## ordered Hf0.5Zr0.5O2 in P21, Y_{Hf}, ordered alloy, chemical potentials referenced to the elemental phases
rev-vdW-DF2 with HSE06 band edges results
remark: not checked against measurements
formation energy for EF in the middle of the band gap: 0.48 eV
favored charge state for the Fermi level at the gap center: -1 e

## cubic In2O3, Mo_{In}, 24d site, coordinated by 6 O at 2.19 Å on average, elemental reservoirs
r²SCAN with HSE06 band edges results
remark: a lower state may be missing; not checked against measurements
formation energy for EF in the middle of the band gap: -2.99 eV
favored charge state for the Fermi level at the gap center: 3 e

## molybdenite (MoS2) in P63/mmc, Ga_{Mo}, using elemental reference phases for the atomic chemical potentials
rev-vdW-DF2 with HSE06 band edges results
remark: not checked against measurements
formation energy for EF in the middle of the band gap: 4.44 eV
favored charge state for the Fermi level at the gap center: -1 e

## zinc-blende GeSi in F-43m, interstitial P, with the pure elements as reservoirs
r²SCAN with HSE06 band edges results
remark: a lower state may be missing; not checked against measurements
formation energy for EF in the middle of the band gap: 3.55 eV
favored charge state for the Fermi level at the gap center: 0.00 e

## monoclinic HfO2, Cu_{i}, using elemental reference phases for the atomic chemical potentials
DFT-HSE06 results
remark: a lower state may be missing; not checked against measurements
formation energy for EF in the middle of the band gap: 2.53 eV
favored charge state for the Fermi level at the gap center: 1 e
E_f(q = +3, EF = E_VBM): -3.30 eV
E_f(q = +2, EF = E_VBM): -2.75 eV
E_f(q = +1, EF = E_VBM): -0.31 eV
E_f(q = -1, EF = E_VBM): 9.39 eV

## h-BN in P63/mmc, Pd_{i}, using elemental reference phases for the atomic chemical potentials
r²SCAN+rVV10 with HSE06 band edges results
remark: a lower state may be missing; not checked against measurements
formation energy for EF in the middle of the band gap: 3.09 eV
favored charge state for the Fermi level at the gap center: 0.00 e

## zincblende InP in F-43m, Mo_{In}, using elemental reference phases for the atomic chemical potentials
r²SCAN+rVV10 with HSE06 band edges results
remark: not checked against measurements
formation energy for EF in the middle of the band gap: 1.75 eV
favored charge state for the Fermi level at the gap center: 1 e

## zincblende BAs, W_{B}, using elemental reference phases for the atomic chemical potentials
r²SCAN with HSE06 band edges results
remark: not checked against measurements
formation energy for EF in the middle of the band gap: 5.62 eV
favored charge state for the Fermi level at the gap center: 0.00 e

## zincblende ZnSe, Br_{Se}, using elemental reference phases for the atomic chemical potentials
rev-vdW-DF2 with HSE06 band edges results
remark: not checked against measurements
formation energy for EF in the middle of the band gap: 0.26 eV
favored charge state for the Fermi level at the gap center: 1 e

## zinc-blende InSb in F-43m, C on Sb's site, with the pure elements as reservoirs
rev-vdW-DF2 with HSE06 band edges results
remark: an unsure finite-size correction; not checked against measurements
formation energy for EF in the middle of the band gap: 2.86 eV
favored charge state for the Fermi level at the gap center: -1 e

## 2H-WS2 in P63/mmc, vanadium (V, which isn't a vacancy) on W's site, with the pure elements as reservoirs
r²SCAN+rVV10 with HSE06 band edges results
remark: not checked against measurements
formation energy for EF in the middle of the band gap: -0.85 eV
favored charge state for the Fermi level at the gap center: -1 e

## ZrO2 in Pca21, Re_{Zr}, using elemental reference phases for the atomic chemical potentials
DFT-HSE06 results
remark: a hybrid suits this metal reservoir poorly; not checked against measurements
formation energy for EF in the middle of the band gap: 7.42 eV
favored charge state for the Fermi level at the gap center: 1 e
E_f(q = +3, EF = E_VBM): 0.73 eV
E_f(q = +2, EF = E_VBM): 2.69 eV
E_f(q = +1, EF = E_VBM): 4.66 eV
E_f(q = 0, EF = E_VBM): 7.62 eV

## ZnInGaO4 in R3m, Rh_{Ga}, using elemental reference phases for the atomic chemical potentials
r²SCAN with HSE06 band edges results
remark: not checked against measurements
formation energy for EF in the middle of the band gap: 4.75 eV
favored charge state for the Fermi level at the gap center: 0.00 e

## In4AsP3 in P-43m, interstitial B, an ordered alloy, with the pure elements as reservoirs
rev-vdW-DF2 with HSE06 band edges results
remark: a lower state may be missing; not checked against measurements
formation energy for EF in the middle of the band gap: 3.11 eV
favored charge state for the Fermi level at the gap center: 1 e

## β-Si3N4, Au_{Si}, using elemental reference phases for the atomic chemical potentials
DFT-HSE06 results
remark: not checked against measurements
formation energy for EF in the middle of the band gap: 8.96 eV
favored charge state for the Fermi level at the gap center: -2 e
E_f(q = +1, EF = E_VBM): 10.73 eV
E_f(q = 0, EF = E_VBM): 11.11 eV
E_f(q = -1, EF = E_VBM): 12.35 eV
E_f(q = -2, EF = E_VBM): 14.72 eV

## AlSb in F-43m, Mn_{Al}, using elemental reference phases for the atomic chemical potentials
DFT-HSE06 results
remark: a hybrid suits this metal reservoir poorly; not checked against measurements
formation energy for EF in the middle of the band gap: -0.10 eV
favored charge state for the Fermi level at the gap center: -1 e
E_f(q = 0, EF = E_VBM): 0.53 eV
E_f(q = -1, EF = E_VBM): 0.77 eV

## wurtzite CdSe in P63mc, H_{Se}, using elemental reference phases for the atomic chemical potentials
DFT-HSE06 results
remark: not checked against measurements
formation energy for EF in the middle of the band gap: 2.19 eV
favored charge state for the Fermi level at the gap center: 1 e
E_f(q = +1, EF = E_VBM): 1.40 eV

## α-quartz SiO2 in P3221, Zr on Si's site, with the pure elements as reservoirs
r²SCAN with HSE06 band edges results
remark: not converged with the cell's size; not checked against measurements
formation energy for EF in the middle of the band gap: -0.58 eV
favored charge state for the Fermi level at the gap center: 0.00 e

## anatase TiO2, Pt_{Ti}, using elemental reference phases for the atomic chemical potentials
rev-vdW-DF2 with HSE06 band edges results
remark: not checked against measurements
formation energy for EF in the middle of the band gap: 8.95 eV
favored charge state for the Fermi level at the gap center: 0.00 e

## 3C-SiC, Ca_{C}, using elemental reference phases for the atomic chemical potentials
rev-vdW-DF2 with HSE06 band edges results
remark: not converged with the cell's size; not checked against measurements
formation energy for EF in the middle of the band gap: 8.21 eV
favored charge state for the Fermi level at the gap center: 2 e

## zinc-blende GaAs in F-43m, P on As's site, with the pure elements as reservoirs
DFT-HSE06 results
remark: not checked against measurements
formation energy for EF in the middle of the band gap: -0.10 eV
favored charge state for the Fermi level at the gap center: 0.00 e
E_f(q = 0, EF = E_VBM): -0.10 eV

## cubic ZnTe, Si_{i}, using elemental reference phases for the atomic chemical potentials
rev-vdW-DF2 with HSE06 band edges results
remark: a lower state may be missing; not checked against measurements
formation energy for EF in the middle of the band gap: 3.57 eV
favored charge state for the Fermi level at the gap center: 2 e

## ceria (CeO2) in Fm-3m, H_{O}, using elemental reference phases for the atomic chemical potentials
r²SCAN with HSE06 band edges results
remark: not checked against measurements
formation energy for EF in the middle of the band gap: 1.33 eV
favored charge state for the Fermi level at the gap center: 3 e

## diamond-cubic Ge in Fd-3m, Se on Ge's site, with the pure elements as reservoirs
r²SCAN with HSE06 band edges results
remark: an unsure finite-size correction; not checked against measurements
formation energy for EF in the middle of the band gap: 1.43 eV
favored charge state for the Fermi level at the gap center: 1 e